Relaxed structures from a DFT study of these cases:
- an O vacancy with added 2 H near the interface of Al-doped HfO2/SiO2 on Si(001)
- an O vacancy near the interface of Al-doped HfO2/SiO2 on Si(001)

They can include metastable forms and reference structures, such as a clean host or a free molecule. Learned potentials proposed many of the starting structures, and made any amorphous part.

A periodic cell (Al4H6Hf30O129Si122, charge +2), relaxed in r2SCAN:
291
Lattice="10.8885 0 0 0 10.8885 0 1.0586 -0.7859 38.2747" pbc="T T T"
O 2.982 2.784 0.104
Si 9.403 9.183 0.321
Si 1.951 1.551 0.398
Si 9.945 4.248 0.463
Si 1.209 6.491 0.539
Si 6.465 0.768 0.593
Si 7.261 6.923 0.553
Si 4.819 9.937 0.643
Si 4.09 3.84 0.661
Si 0.216 2.604 1.664
Si 8.316 10.766 1.716
Si 2.86 5.415 1.842
Si 8.404 5.36 1.843
Si 0.096 8.117 1.762
Si 5.682 8.114 1.819
Si 2.983 10.84 1.776
Si 5.629 2.583 1.861
Si 9.712 1.269 3.038
Si 7.009 3.989 3.143
Si 4.263 6.774 3.141
Si 1.546 9.466 3.062
Si 1.522 3.969 3.15
Si 9.7 6.753 3.219
Si 7.043 9.419 3.217
Si 4.243 1.29 3.255
Si 0.183 -0.07 4.439
Si 8.379 2.627 4.47
Si 0.183 5.353 4.514
Si 5.625 5.373 4.477
Si 2.887 8.121 4.482
Si 5.638 10.793 4.54
Si 2.875 2.657 4.56
Si 8.352 8.075 4.594
Si 1.549 6.732 5.847
Si 1.507 1.275 5.874
Si 7.003 1.293 5.854
Si 4.266 4.029 5.859
Si 9.698 3.999 5.87
Si 6.958 6.71 5.901
Si 4.244 9.45 5.883
Si 9.736 9.47 5.858
Si 2.878 -0.076 7.238
Si 8.356 -0.07 7.204
Si 11.048 2.641 7.238
Si 5.623 2.654 7.203
Si 8.33 5.348 7.244
Si 2.909 5.385 7.211
Si 5.592 8.081 7.247
Si 11.067 8.086 7.208
Si 4.258 1.303 8.577
Si 9.682 1.277 8.593
Si 1.544 4.023 8.563
Si 6.959 3.993 8.599
Si 4.236 6.721 8.61
Si 9.695 6.742 8.585
Si 1.51 9.437 8.586
Si 6.982 9.471 8.561
Si 5.633 -0.054 9.931
Si 11.024 -0.101 9.943
Si 8.308 2.617 9.946
Si 2.89 2.665 9.936
Si 11.079 5.38 9.928
Si 2.858 8.082 9.944
Si 8.317 8.113 9.937
Si 5.6 5.357 9.957
Si 9.697 3.994 11.23
Si 4.245 9.458 11.234
Si 1.512 1.273 11.25
Si 4.245 4.004 11.334
Si 1.516 6.738 11.345
Si 6.944 6.758 11.287
Si 9.647 9.465 11.346
Si 6.97 1.281 11.365
Si 2.912 -0.062 12.576
Si 11.011 2.604 12.592
Si 8.365 5.385 12.553
Si 5.533 8.108 12.641
Si 5.608 2.656 12.716
Si 2.904 5.383 12.697
Si 11.009 8.101 12.69
Si 8.288 -0.094 12.775
Si 1.498 3.965 13.914
Si 1.548 9.485 13.943
Si 4.23 1.257 14.03
Si 6.983 4.12 13.965
Si 9.64 6.719 14.026
Si 9.672 1.311 14.09
Si 4.229 6.751 14.115
Si 6.857 9.412 14.094
Si 10.843 5.096 15.232
Si 7.806 7.592 15.218
Si 0.518 0.215 15.262
Si 2.663 2.463 15.268
Si 8.54 3.016 15.289
Si 6.111 5.886 15.264
Si 2.972 8.311 15.388
Si 5.209 10.505 15.418
O 1.566 1.352 15.81
O 9.71 4.052 15.79
O 4.093 9.395 15.902
H 3.265 3.106 16.467
O 0.762 5.58 16.574
H 8.133 7.946 16.622
O 7.78 2.612 16.698
O 11.008 10.324 16.662
O 5.686 0.269 16.847
O 5.853 5.438 16.841
O 2.197 7.773 16.754
Si 1.107 6.841 17.496
O 9.8 1.439 17.864
O 10.605 7.597 17.852
Si 10.456 -0.013 18.05
Si 8.342 2.079 18.101
Si 6.038 0.083 18.398
Si 5.404 5.485 18.364
O 3.87 4.963 18.473
O 9.375 9.806 18.611
O 7.349 0.976 18.705
O 6.316 9.423 18.759
O 1.675 6.302 18.93
Si 9.638 8.247 18.948
O 5.589 6.949 19.037
O 8.18 7.571 19.088
O 0.686 0.141 19.238
O 8.524 3.213 19.253
O 6.251 4.462 19.283
O 4.911 0.63 19.442
Si 2.637 5.146 19.485
Si 6.676 8.052 19.508
O 1.804 3.748 19.723
H 3.644 2.048 19.947
Si 7.506 4.045 20.17
O 10.399 8.204 20.4
Si 11.311 0.716 20.726
O 8.34 5.327 20.748
O 3.399 2.116 20.896
Si 1.763 2.664 20.937
O 3.245 5.562 20.947
O 9.681 1.032 20.96
O 6.622 8.219 21.127
O 6.993 0.15 21.357
Hf 5.06 0.711 21.419
O 6.908 3.188 21.444
O 0.755 -0.448 21.838
Si 8.468 0.497 21.857
Si 9.032 5.741 22.133
Hf 10.903 8.627 22.187
O 3.936 10.26 22.19
O 10.626 5.523 22.254
O 1.958 7.99 22.281
O 1.482 3.306 22.371
Al 7.614 8.564 22.463
O 8.954 9.891 22.534
Hf 3.123 6.502 22.618
O 8.898 7.336 22.558
O 8.221 1.364 23.242
O 8.219 4.814 23.242
O 5.286 1.643 23.289
Al 0.675 4.513 23.327
Hf 6.899 3.016 23.421
O 4.356 7.755 23.48
Hf 2.952 9.498 23.67
O 2.003 5.592 24.021
O 7.022 9.044 24.095
O 0.833 9.061 24.265
O 5.223 3.855 24.371
H 11.082 -0.132 24.457
O 10.456 0.618 24.597
O 10.465 3.857 24.571
Hf 8.438 -0.315 24.68
O 2.753 0.455 24.664
Hf 3.967 2.172 24.846
O 2.231 3.214 24.935
O 10.25 6.536 25.097
Hf 8.808 5.212 25.219
O 6.973 6.231 25.271
Hf 5.591 7.914 25.274
O 7.612 3.457 25.377
O 3.996 9.286 25.446
Hf 11.338 2.259 25.513
O 7.549 0.864 25.835
O 4.327 6.256 25.837
Hf 2.527 5.081 26.01
Hf 11.03 8.133 25.97
O 9.376 9.425 26.02
Hf 5.795 4.752 26.169
O 4.518 1.275 26.532
O 3.977 3.83 26.748
Hf 3.027 -0.241 26.791
O 1.597 1.354 26.901
O 1.456 6.657 26.964
O 6.364 8.503 27.04
O 10.108 2.215 27.121
O 1.006 4.138 27.083
O 1.515 9.248 27.121
Hf 8.125 2.234 27.176
O 8.854 4.732 27.252
O 6.347 3.262 27.592
O 9.886 7.492 27.624
O 6.198 5.853 27.912
Hf 8.754 9.194 28.04
Hf 10.564 5.564 28.081
O 3.896 9.093 28.213
O 8.056 0.313 28.307
Hf 4.538 2.386 28.403
Hf 1.137 2.513 28.586
O 3.12 0.796 28.672
Hf 2.092 7.948 28.657
Hf 5.684 7.675 28.77
O 3.666 6.595 29.006
O 10.283 9.726 29.115
O 2.853 3.377 29.159
Hf 7.157 4.689 29.231
O 8.046 2.789 29.382
O 7.689 8.201 29.374
O 5.514 0.893 29.47
O 10.975 4.056 29.496
O 11.657 6.617 29.601
O 8.983 5.697 29.813
O 5.298 3.855 29.853
Hf 3.909 -0.585 29.958
Hf 7.503 1.026 30.071
O 1.96 9.415 30.129
O 0.862 1.438 30.315
Hf 3.689 5.038 30.27
O 6.502 6.274 30.454
O 5.111 8.675 30.494
Hf 10.982 -0.509 30.806
Al 8.134 7.052 30.804
O 9 0.146 31.103
Hf 10.996 5.341 31.12
O 2.043 4.881 31.439
O 3.888 -0.041 31.816
O 6.638 0.353 31.84
O 4.092 6.2 31.816
Al 1.233 2.144 31.945
O 7.527 8.251 32.025
O 9.504 6.591 32.083
O 10.923 3.461 32.334
Hf 5.475 7.662 32.332
O 10.135 9.137 32.269
O 0.959 7.043 32.527
O 2.781 2.472 32.62
Si 5.217 0.071 32.695
O 11.477 0.612 32.653
Hf 8.005 10.034 32.803
Si 10.414 7.676 32.955
O 7.282 3.476 33.14
O 6.305 6.082 33.231
Hf 2.619 6.043 33.29
O 5.743 9.532 33.257
O 3.573 8.035 33.384
O 5.167 1.463 33.474
O 4.67 3.986 33.49
O 9.171 1.425 33.572
Si 3.956 2.525 33.715
Si 6.192 4.581 33.765
Si 10.98 3.72 34.024
Si 10.685 0.924 34.054
Si 8.304 2.739 34.199
O 1.096 4.923 34.174
O 9.443 3.866 34.525
O 10.137 7.953 34.535
O 11.435 2.25 34.617
O 3.532 -0.405 34.654
O 7.646 -0.443 34.701
Si 3.226 8.9 34.742
O 1.634 8.674 34.947
O 10.637 -0.36 34.998
O 3.502 5.895 35.026
O 3.523 2.146 35.235
O 6.578 4.579 35.308
O 7.527 2.07 35.425
Si 11.032 9.003 35.474
Si 7.101 0.553 35.88
Si 3.893 0.673 35.866
O 4.033 8.249 35.969
O 5.488 0.509 36.135
Si 3.914 6.671 36.378
Si 6.37 4.956 36.852
O 5.326 6.181 36.964
O 2.898 0.255 37.079
O 10.898 8.89 37.055
O 7.861 0.251 37.26
H 10.346 2.918 37.517
O 7.769 5.415 37.467
O 2.79 6.522 37.499
H 5.634 8.859 37.489
O 5.822 3.638 37.571
O 1.23 4.575 38.232
O 9.371 7.242 38.239

A periodic cell (Al4H6Hf30O129Si122, charge +1, net moment 1 μB), relaxed in r2SCAN:
291
Lattice="10.8885 0 0 0 10.8885 0 1.0586 -0.7859 38.2747" pbc="T T T"
O 2.971 2.792 0.13
Si 9.395 9.181 0.309
Si 1.948 1.549 0.393
Si 9.937 4.242 0.465
Si 1.206 6.492 0.529
Si 7.245 6.917 0.548
Si 6.453 0.761 0.58
Si 4.804 9.931 0.643
Si 4.092 3.84 0.668
Si 0.21 2.599 1.666
Si 8.306 10.763 1.71
Si 2.856 5.418 1.841
Si 8.393 5.356 1.842
Si 0.089 8.116 1.756
Si 5.673 8.113 1.822
Si 2.975 10.84 1.78
Si 5.625 2.573 1.864
Si 9.703 1.265 3.037
Si 1.517 3.969 3.149
Si 7.002 3.984 3.146
Si 4.255 6.773 3.146
Si 1.537 9.464 3.063
Si 9.693 6.752 3.214
Si 7.036 9.419 3.217
Si 4.238 1.286 3.26
Si 0.175 -0.071 4.441
Si 8.374 2.625 4.474
Si 0.177 5.353 4.513
Si 5.619 5.371 4.481
Si 2.879 8.121 4.487
Si 5.633 10.791 4.545
Si 2.869 2.657 4.561
Si 8.347 8.075 4.594
Si 1.501 1.275 5.877
Si 6.998 1.292 5.86
Si 4.26 4.028 5.865
Si 9.694 3.999 5.873
Si 1.541 6.731 5.852
Si 6.953 6.71 5.904
Si 4.238 9.449 5.89
Si 9.73 9.468 5.862
Si 2.873 -0.074 7.245
Si 8.351 -0.071 7.211
Si 11.044 2.642 7.244
Si 5.619 2.654 7.211
Si 8.326 5.349 7.25
Si 2.903 5.385 7.217
Si 11.062 8.086 7.215
Si 5.588 8.081 7.253
Si 4.254 1.304 8.586
Si 9.678 1.278 8.599
Si 1.54 4.022 8.572
Si 6.955 3.995 8.607
Si 4.231 6.722 8.617
Si 9.69 6.742 8.595
Si 1.505 9.439 8.594
Si 6.977 9.471 8.571
Si 5.629 -0.054 9.943
Si 2.887 2.666 9.947
Si 11.075 5.381 9.939
Si 8.313 8.113 9.95
Si 11.019 -0.099 9.953
Si 8.304 2.617 9.955
Si 5.597 5.36 9.966
Si 2.856 8.085 9.953
Si 9.693 3.994 11.241
Si 4.243 9.459 11.249
Si 1.509 1.273 11.262
Si 4.244 4.007 11.345
Si 6.938 6.761 11.303
Si 6.968 1.281 11.378
Si 1.513 6.742 11.354
Si 9.642 9.468 11.359
Si 2.908 -0.063 12.591
Si 11.009 2.605 12.603
Si 8.36 5.384 12.565
Si 5.608 2.659 12.728
Si 2.905 5.391 12.708
Si 5.53 8.114 12.664
Si 11.007 8.105 12.702
Si 8.284 -0.093 12.795
Si 1.496 3.973 13.918
Si 4.229 1.259 14.039
Si 6.984 4.118 13.982
Si 9.633 6.724 14.033
Si 1.546 9.485 13.962
Si 9.675 1.31 14.107
Si 4.226 6.755 14.136
Si 6.852 9.42 14.124
Si 10.844 5.108 15.238
Si 7.804 7.592 15.238
Si 0.522 0.217 15.286
Si 2.665 2.476 15.271
Si 8.547 3.014 15.308
Si 6.11 5.883 15.282
Si 2.966 8.311 15.419
Si 5.201 10.52 15.452
O 1.569 1.364 15.808
O 9.716 4.059 15.786
O 4.086 9.401 15.916
H 3.27 3.124 16.464
O 0.763 5.596 16.57
H 8.142 7.931 16.643
O 7.808 2.608 16.718
O 11.037 10.328 16.686
O 5.853 5.429 16.849
O 2.192 7.775 16.78
O 5.654 0.306 16.872
Si 1.104 6.835 17.529
O 9.841 1.442 17.874
O 10.603 7.583 17.892
Si 10.496 -0.01 18.087
Si 8.377 2.068 18.123
Si 6.041 0.103 18.423
Si 5.421 5.48 18.385
O 3.889 4.955 18.49
O 9.41 9.814 18.633
O 7.392 0.944 18.69
O 6.296 9.427 18.726
O 1.683 6.264 18.938
O 5.614 6.949 19.034
Si 9.666 8.261 19.011
O 8.19 7.615 19.144
O 0.738 0.131 19.257
O 8.54 3.198 19.273
O 6.281 4.453 19.281
O 4.957 0.685 19.483
Si 2.654 5.119 19.511
Si 6.668 8.081 19.523
O 1.841 3.708 19.735
H 3.703 2.148 20.047
Si 7.526 4.041 20.193
O 10.456 8.225 20.433
Si 11.366 0.654 20.774
O 8.357 5.319 20.755
O 9.736 1.009 20.954
O 3.438 2.164 20.991
Si 1.774 2.647 20.979
O 3.262 5.552 20.961
O 6.553 8.286 21.127
O 7.046 0.148 21.374
Hf 5.113 0.745 21.477
O 6.926 3.201 21.467
Si 8.523 0.511 21.873
O 0.774 10.371 21.873
Si 9.026 5.793 22.141
O 10.644 5.658 22.206
O 3.971 10.287 22.181
O 1.979 7.967 22.307
Hf 10.884 8.531 22.28
O 1.388 3.342 22.362
O 8.826 7.396 22.43
Al 7.576 8.643 22.45
Hf 3.181 6.515 22.633
O 8.981 9.912 22.571
O 8.285 1.414 23.228
O 5.368 1.651 23.333
Al 0.657 4.617 23.29
O 8.291 4.871 23.287
Hf 6.983 3.072 23.463
O 4.414 7.78 23.468
Hf 2.967 9.519 23.665
O 2.026 5.613 24.003
O 7.022 9.099 24.102
O 0.903 9.125 24.282
O 5.285 3.877 24.371
H 11.118 -0.064 24.466
O 2.819 0.475 24.643
O 10.487 0.686 24.589
O 10.526 3.996 24.607
Hf 8.471 -0.262 24.689
O 10.12 6.842 24.681
Hf 4.028 2.184 24.876
O 2.286 3.221 24.903
Hf 8.917 5.336 25.343
O 7.005 6.294 25.327
Hf 5.621 7.933 25.277
O 7.693 3.551 25.384
O 3.99 9.275 25.448
Hf 11.371 2.338 25.5
O 7.571 0.959 25.799
O 4.348 6.258 25.81
Hf 10.998 8.098 25.904
Hf 2.553 5.076 25.992
O 9.405 9.491 26.021
Hf 5.846 4.779 26.169
O 4.528 1.248 26.555
O 4.008 3.818 26.72
Hf 3.006 -0.252 26.767
O 1.59 1.336 26.85
O 1.428 6.66 26.87
O 10.136 2.272 27.116
O 1.09 4.091 27.092
O 6.406 8.53 27.062
O 1.495 9.25 27.114
Hf 8.149 2.306 27.172
O 8.648 4.659 27.42
O 9.745 7.393 27.464
O 6.328 3.242 27.569
O 6.139 5.855 27.934
Hf 10.496 5.494 28.02
Hf 8.697 9.146 27.992
O 3.889 9.083 28.201
O 8.071 0.281 28.269
Hf 4.543 2.38 28.394
Hf 1.16 2.473 28.562
Hf 2.056 7.929 28.609
O 3.074 0.8 28.665
Hf 5.67 7.675 28.773
O 3.634 6.585 28.985
O 10.241 9.584 29.116
O 2.859 3.363 29.164
Hf 7.18 4.679 29.202
O 5.49 0.857 29.449
O 8.014 2.752 29.392
O 7.672 8.182 29.385
O 10.957 3.985 29.479
O 11.618 6.613 29.53
O 5.298 3.839 29.835
Hf 3.864 -0.6 29.93
O 8.966 5.673 29.851
Hf 7.482 0.976 30.019
O 1.936 9.391 30.105
Hf 3.692 5.025 30.238
O 0.841 1.381 30.291
O 6.478 6.274 30.459
O 5.083 8.665 30.496
Hf 10.952 -0.556 30.765
Al 8.116 7.033 30.808
Hf 10.971 5.324 31.034
O 8.982 0.111 31.079
O 2.022 4.891 31.398
O 3.869 -0.054 31.796
O 6.629 0.335 31.818
O 4.083 6.169 31.813
Al 1.217 2.105 31.908
O 7.516 8.231 32.033
O 9.501 6.571 32.082
O 10.92 3.431 32.306
Hf 5.464 7.637 32.308
O 10.111 9.126 32.279
O 0.96 7.059 32.519
O 11.47 0.577 32.635
O 2.759 2.453 32.604
Si 5.206 0.048 32.659
Hf 7.995 10.018 32.779
Si 10.404 7.658 32.946
O 7.268 3.45 33.135
O 6.294 6.061 33.236
O 5.722 9.515 33.241
Hf 2.589 6.028 33.251
O 3.559 8.016 33.371
O 5.147 1.428 33.465
O 4.662 3.955 33.486
O 9.161 1.393 33.556
Si 3.94 2.499 33.692
Si 6.18 4.557 33.753
Si 10.682 0.898 34.03
Si 10.976 3.695 33.982
Si 8.301 2.712 34.177
O 1.086 4.899 34.155
O 9.439 3.839 34.5
O 10.136 7.93 34.535
O 11.422 2.226 34.598
O 7.635 -0.467 34.695
O 3.511 -0.429 34.658
Si 3.221 8.874 34.727
O 10.638 -0.374 34.995
O 3.475 5.874 35.008
O 1.634 8.649 34.969
O 3.51 2.127 35.22
O 6.563 4.554 35.304
O 7.528 2.052 35.416
Si 11.025 8.986 35.461
Si 3.886 0.656 35.846
Si 7.092 0.535 35.859
O 4.037 8.225 35.955
O 5.479 0.497 36.135
Si 3.896 6.647 36.349
Si 6.357 4.941 36.839
O 5.298 6.149 36.963
O 10.88 8.882 37.05
O 2.903 0.257 37.083
O 7.845 0.24 37.254
H 10.338 2.912 37.521
O 7.751 5.42 37.462
O 2.779 6.515 37.489
H 5.604 8.843 37.494
O 5.836 3.623 37.584
O 1.223 4.57 38.244
O 9.361 7.236 38.251

A periodic cell (Al4H6Hf30O129Si122, charge +2), relaxed in HSE06:
291
Lattice="10.8885 0 0 0 10.8885 0 1.0586 -0.7859 38.2747" pbc="T T T"
O 2.989 2.795 0.123
Si 9.408 9.186 0.325
Si 1.966 1.559 0.412
Si 9.954 4.248 0.483
Si 6.467 0.765 0.608
Si 1.216 6.485 0.559
Si 7.267 6.93 0.567
Si 4.097 3.846 0.68
Si 4.82 9.939 0.671
Si 0.227 2.606 1.678
Si 8.323 10.767 1.724
Si 0.101 8.121 1.767
Si 5.689 8.117 1.838
Si 2.99 10.85 1.796
Si 5.635 2.583 1.873
Si 2.865 5.414 1.865
Si 8.41 5.364 1.855
Si 9.718 1.271 3.042
Si 7.014 3.992 3.15
Si 1.548 9.471 3.068
Si 1.526 3.968 3.165
Si 4.268 6.777 3.154
Si 9.705 6.76 3.224
Si 7.05 9.425 3.225
Si 4.25 1.296 3.268
Si 0.186 -0.067 4.442
Si 5.644 -0.092 4.544
Si 8.384 2.63 4.471
Si 0.186 5.357 4.517
Si 5.63 5.374 4.482
Si 2.889 8.127 4.486
Si 2.88 2.66 4.569
Si 8.357 8.079 4.598
Si 1.551 6.736 5.846
Si 1.509 1.277 5.874
Si 7.008 1.297 5.853
Si 4.27 4.034 5.862
Si 9.701 4.003 5.869
Si 6.962 6.714 5.9
Si 4.247 9.454 5.883
Si 9.739 9.473 5.858
Si 2.881 -0.072 7.235
Si 8.359 -0.066 7.199
Si 11.05 2.645 7.233
Si 5.627 2.657 7.199
Si 2.911 5.389 7.207
Si 8.332 5.351 7.24
Si 5.595 8.084 7.242
Si 11.069 8.089 7.203
Si 4.26 1.307 8.568
Si 9.684 1.28 8.583
Si 1.546 4.027 8.554
Si 6.961 3.997 8.591
Si 4.237 6.725 8.601
Si 9.697 6.746 8.577
Si 1.511 9.441 8.578
Si 6.982 9.476 8.552
Si 5.633 -0.05 9.919
Si 11.024 -0.097 9.93
Si 8.308 2.619 9.932
Si 2.891 2.668 9.922
Si 5.6 5.36 9.943
Si 11.079 5.384 9.915
Si 2.859 8.086 9.931
Si 8.317 8.117 9.923
Si 1.513 1.277 11.233
Si 9.696 3.996 11.211
Si 4.245 9.462 11.217
Si 6.97 1.285 11.35
Si 4.246 4.007 11.318
Si 1.516 6.743 11.327
Si 6.942 6.763 11.269
Si 9.645 9.47 11.329
Si 8.358 5.384 12.527
Si 2.91 -0.06 12.555
Si 11.01 2.609 12.569
Si 5.533 8.113 12.619
Si 5.607 2.658 12.698
Si 2.905 5.387 12.674
Si 11.008 8.105 12.666
Si 8.287 -0.09 12.756
Si 1.497 3.971 13.887
Si 6.98 4.124 13.943
Si 1.543 9.49 13.919
Si 4.228 1.258 14.006
Si 9.633 6.718 13.988
Si 9.672 1.318 14.064
Si 4.23 6.757 14.085
Si 6.854 9.417 14.07
Si 0.517 0.226 15.236
Si 2.662 2.469 15.236
Si 10.836 5.101 15.197
Si 6.109 5.893 15.236
Si 7.805 7.592 15.178
Si 8.541 3.021 15.264
Si 2.969 8.312 15.356
Si 5.202 10.504 15.396
O 1.565 1.361 15.773
O 9.709 4.057 15.753
O 4.088 9.393 15.866
H 3.263 3.11 16.436
O 0.747 5.595 16.536
H 8.145 7.937 16.58
O 11.011 10.345 16.64
O 7.783 2.623 16.672
O 2.195 7.77 16.716
O 5.667 0.257 16.831
O 5.852 5.465 16.819
Si 1.11 6.841 17.465
O 9.781 1.439 17.841
O 10.618 7.598 17.845
Si 10.452 -0.003 18.027
Si 8.329 2.084 18.078
Si 5.42 5.499 18.346
Si 6.024 0.083 18.38
O 3.895 4.96 18.464
O 9.387 9.806 18.585
O 7.327 0.987 18.673
O 6.318 9.43 18.752
O 1.692 6.293 18.885
Si 9.647 8.252 18.933
O 5.599 6.961 19.023
O 8.187 7.582 19.064
O 0.671 0.168 19.219
O 8.518 3.207 19.237
O 6.279 4.488 19.262
O 4.9 0.62 19.43
Si 2.651 5.147 19.46
Si 6.687 8.06 19.493
O 1.819 3.753 19.701
H 3.614 1.982 19.916
Si 7.518 4.053 20.158
O 10.395 8.213 20.388
Si 11.291 0.737 20.706
O 8.367 5.322 20.739
O 3.376 2.082 20.861
Si 1.759 2.671 20.911
O 3.241 5.58 20.921
O 9.665 1.04 20.958
O 6.643 8.221 21.111
O 6.985 0.162 21.349
Hf 5.048 0.702 21.408
O 6.914 3.21 21.435
O 0.742 -0.427 21.812
Si 8.457 0.5 21.852
Si 9.043 5.737 22.129
Hf 10.905 8.654 22.167
O 3.939 10.256 22.201
O 1.497 3.315 22.345
O 10.63 5.512 22.262
O 1.952 8.007 22.275
Al 7.622 8.556 22.457
O 8.947 9.895 22.528
Hf 3.105 6.508 22.594
O 8.911 7.334 22.552
O 8.209 1.358 23.239
O 8.219 4.821 23.235
O 5.272 1.659 23.263
Al 0.684 4.496 23.321
Hf 6.896 3.021 23.407
O 4.335 7.744 23.479
Hf 2.953 9.495 23.675
O 2.008 5.585 24.006
O 7.028 9.03 24.087
O 0.819 9.062 24.253
O 5.229 3.842 24.373
H 11.075 -0.121 24.467
O 10.45 0.622 24.617
O 10.467 3.848 24.56
Hf 8.44 -0.32 24.677
O 2.76 0.447 24.674
Hf 3.964 2.173 24.842
O 2.224 3.211 24.92
O 10.251 6.516 25.147
Hf 8.804 5.199 25.213
O 6.967 6.217 25.268
Hf 5.585 7.901 25.269
O 7.612 3.452 25.37
O 3.994 9.276 25.444
Hf 11.334 2.27 25.535
O 7.565 0.856 25.839
O 4.324 6.242 25.828
Hf 2.524 5.076 25.998
Hf 11.031 8.135 25.97
O 9.368 9.417 26.023
Hf 5.791 4.748 26.168
O 4.514 1.275 26.527
O 3.972 3.82 26.73
Hf 3.032 -0.24 26.792
O 1.6 1.361 26.91
O 1.462 6.649 26.965
O 6.334 8.482 27.034
O 10.104 2.216 27.139
O 1 4.13 27.07
O 1.52 9.24 27.112
Hf 8.12 2.228 27.182
O 8.849 4.739 27.249
O 6.345 3.258 27.588
O 9.915 7.516 27.643
O 6.188 5.845 27.913
Hf 10.562 5.572 28.071
Hf 8.771 9.206 28.051
O 3.886 9.094 28.222
O 8.048 0.317 28.318
Hf 4.536 2.383 28.398
Hf 1.129 2.521 28.594
O 3.133 0.79 28.669
Hf 2.088 7.95 28.657
Hf 5.68 7.668 28.773
O 3.661 6.599 29.017
O 10.286 9.758 29.122
O 2.854 3.378 29.152
Hf 7.152 4.688 29.228
O 8.03 2.787 29.384
O 7.692 8.202 29.364
O 5.511 0.899 29.479
O 10.976 4.069 29.487
O 11.657 6.612 29.597
O 5.291 3.861 29.844
O 8.979 5.697 29.813
Hf 3.906 -0.589 29.962
Hf 7.494 1.026 30.082
O 1.955 9.419 30.127
O 0.868 1.452 30.33
Hf 3.682 5.035 30.271
O 6.501 6.278 30.447
O 5.107 8.669 30.495
Hf 10.98 -0.495 30.817
Al 8.132 7.054 30.795
O 8.989 0.143 31.119
Hf 10.995 5.349 31.116
O 2.038 4.886 31.441
O 3.888 -0.058 31.825
O 6.63 0.341 31.843
O 4.09 6.186 31.826
Al 1.239 2.152 31.962
O 7.525 8.24 32.023
O 9.508 6.6 32.073
O 10.927 3.467 32.344
Hf 5.479 7.645 32.332
O 10.136 9.139 32.27
O 0.955 7.04 32.529
O 2.79 2.474 32.629
Si 5.213 0.054 32.701
O 11.477 0.619 32.66
Hf 7.994 10.023 32.806
Si 10.414 7.68 32.952
O 7.295 3.468 33.165
O 6.304 6.064 33.236
Hf 2.613 6.042 33.297
O 5.753 9.518 33.254
O 3.58 8.023 33.4
O 5.165 1.443 33.479
O 4.688 3.965 33.52
O 9.182 1.431 33.592
Si 3.964 2.511 33.726
Si 6.204 4.569 33.786
Si 10.985 3.721 34.03
Si 10.693 0.929 34.064
Si 8.316 2.737 34.224
O 1.095 4.925 34.178
O 9.454 3.863 34.544
O 10.143 7.961 34.531
O 11.447 2.253 34.618
O 3.55 -0.424 34.673
O 7.648 -0.442 34.704
Si 3.232 8.885 34.756
O 10.653 -0.357 35.004
O 3.488 5.891 35.035
O 1.639 8.672 34.953
O 3.526 2.125 35.239
O 6.599 4.574 35.325
O 7.546 2.062 35.448
Si 11.038 9.004 35.477
Si 7.111 0.545 35.89
Si 3.907 0.661 35.877
O 4.027 8.234 35.986
O 5.5 0.508 36.142
Si 3.911 6.657 36.385
Si 6.38 4.961 36.865
O 5.331 6.178 36.954
O 2.92 0.257 37.098
O 10.897 8.886 37.055
O 7.858 0.237 37.274
H 10.358 2.917 37.537
O 7.771 5.43 37.482
O 2.805 6.501 37.518
H 5.619 8.856 37.522
O 5.835 3.655 37.6
O 1.238 4.572 38.258
O 9.375 7.247 38.257
